compound & space group & system & theory & remark & result & measured \\
\hline
W3GeSi5 & Cm & +4.5% shear strain between [001] and [010] & GGA-PBEsol & doubtful & N(E) within ~0.2 eV of E$_{F}$ 0.124 states/eV per atom & - \\
MoIr & P$\bar{6}$m2, no. 187 & - & PET-OMAD-S (machine-learned potential) & - & total energy with respect to the P$\bar{3}$m1 structure -296.1 meV atom⁻¹ & - \\
AgInSn & F-43m & - & GGA-PBEsol & - & frequency of the lowest Γ-point optical mode (negative values denote imaginary frequencies) 81.10 1/cm & - \\
Pb$_{4}$Sb$_{2}$S$_{5}$Te$_{2}$ & R$\bar{3}$m, no. 166 & -2.4% uniaxial strain along [1-100], other dimensions held & r²SCAN & - & directionally averaged hole effective mass (harmonic mean) 0.119 m₀ & - \\
ordered Ba$_{0.5}$Sr$_{0.5}$TiO$_{3}$ & P4/mmm, no. 123 & - & GGA-PBEsol & doubtful: the cells may differ in a second way, such as a distortion that only some of them made, so their differences needn't come from the stated change & density ρ 5.699 g/cm³; mean nearest-neighbour distance 2.126 Å & - \\
ordered W$_{0.25}$Mo$_{0.75}$Se$_{0.25}$Te$_{1.75}$ & Pm, no. 6 & - & MS2 & - & N(E) within ~0.4 eV of E$_{F}$ 0.282 states/eV per atom & - \\
HCdOCl & P6$_{3}$mc, no. 186 & +2.4% uniaxial strain along [11-20] & GW (G₀W₀@PBE) & - & theoretical smallest direct gap 4.191 eV & - \\
InGaAlN$_{3}$ & P3m1, no. 156 & - & RPBE & - & theoretical band gap 0.7 eV & - \\
Si$_{2}$CGe & R3m, no. 160 & -3% uniaxial strain along [0001] & LDA & - & total density of states (TDOS) at E$_{F}$ 0.175 states/eV per atom; mean magnitude of the group velocity on the Fermi surface 6.725 10⁵ m/s; strain energy 7.612 meV atom⁻¹; stress along the uniaxial loading direction (positive for tension) -5.901 GPa & - \\
MgCdZnSe3 & P3m1 & - & WC & - & directionally averaged hole effective mass (harmonic mean) 0.293 m₀ & - \\
GaAlP2 & R3m & - & SCAN & - & volume 20 Å³/atom & - \\
MnMoN$_{2}$ & P6$_{3}$/mmc, no. 194 & - & LDA & - & theoretical band gap 0.0 eV & - \\
AlIn$_{2}$N$_{3}$ & C2/m, no. 12 & - & rev-vdW-DF2 & - & density ρ 4.858 g/cm³; mean nearest-neighbour distance 1.940 Å; unit cell dimension a 14.69 Å; lattice parameter b 3.322 Å; length of lattice vector c 9.247 Å; ∠(a, c) of the conventional cell 115.2 degrees & - \\
HfTa$_{2}$Nb$_{2}$N$_{5}$ & I4mm, no. 107 & - & GGA-PBEsol & - & volume 11 Å³/atom & - \\
FeCo$_{2}$Mn & P4mm, no. 99 & - & r²SCAN & - & N(E) within ~0.2 eV of E$_{F}$ 0.647 states/eV per atom; mean magnitude of the group velocity on the Fermi surface 3.675 10⁵ m/s; spin polarization around the Fermi energy -47.55 %; largest single-site spin moment (m$_{max}$) 3.287 μ_B & - \\
GaB$_{5}$As$_{6}$ & Pmm2, no. 25 & -3% uniaxial strain along [001] & r2SCAN+D3(BJ) & - & theoretical band gap 0.4 eV & - \\
HfTa$_{2}$MoC$_{4}$ & Pmm2, no. 25 & - & r²SCAN & - & N(E) within ~0.2 eV of E$_{F}$ 0.332 states/eV per atom & - \\
bismuth phosphate (BiPO$_{4}$) & Cmmm, no. 65 & - & GGA-PBEsol & - & density ρ 7.281 g/cm³; mean nearest-neighbour distance 1.813 Å; unit cell dimension a 6.878 Å; lattice parameter b 7.000 Å; length of lattice vector c 2.879 Å; P-site bond length averaged over the 6 nearest neighbours 1.769 Å & BiPO4 (P21/m): density 6.323 g/cm³ \\
β-silicon carbide & - & -1.5% biaxial strain in the (110) plane & GGA-PBEsol & - & frequency of the lowest Γ-point optical mode (negative values denote imaginary frequencies) 798.7 1/cm; direction-averaged optical dielectric constant 7.012; mean long-wavelength refractive index 2.648 & unstrained SiC (3C, F-43m): electronic permittivity 6.38 (infrared transmission); unstrained SiC (3C, zincblende, F-43m): refractive index 2.7 (298 K) \\
SnSSe & - & two-dimensional (2D) nanosheet & GGA-PBE & without LO-TO splitting & highest phonon wavenumber at q = 0 (without LO–TO splitting) 315 1/cm & - \\
magnesite (MgCO3) & R-3c & - & GGA-PBE & - & m$_{e}$* 1.17 m₀ & - \\
nickel trialuminide (NiAl$_{3}$) & Imm2, no. 44 & on the lattice of TiAl3 & GGA-PBEsol & - & theoretical band gap 0.0 eV & unstrained NiAl3 (Pnma): band gap 0 eV (metallic, no gap) \\
TiTaO4 & Cmmm & on the lattice of TiVO4 & WC & - & N(E) within ~0.2 eV of E$_{F}$ 0.520 states/eV per atom & - \\
CaMgTe$_{2}$Se$_{8}$ & I$\bar{4}$, no. 82 & at 2 GPa & GGA-PBEsol & - & volume 25 Å³/atom & - \\